DFT results

Within r2SCAN, a (101) slab of AlCu₄ [I4/m] (t_film = 9.2 Å) is found to have an E_surf of 1.85 J m⁻².

A (110) slab of Sn₃AsTe₂ [I4/mmm] (t_film = 6.1 Å) was studied in MACE-MPA-0 (machine-learned potential), where its E_surf equals 0.13 J m⁻².

A (10-10) slab of ordered ZrNi₂In₀.₅Ga₀.₅ [P-3m1] (t_film = 7.2 Å) was studied in PET-OMat-S (machine-learned potential), where its E_surf equals 1.98 J m⁻².

A (100) slab of Cu₂Pd₅Hf [I4/mmm] (t_film = 6.0 Å) was studied in HSE06 (remark: doubtful: it includes the strain energy of another functional's geometry), where its E_surf equals 1.72 J m⁻².